- Cu3AgHf2S4Se2 (space group P1): LC-ωPBE calculated Eg 6.28 eV
- orthorhombic AgCuCo6 (space group Pmm2, No. 25), at a pressure of 7.5 GPa: PBEsol+DMFT calculated Eg 0.00 eV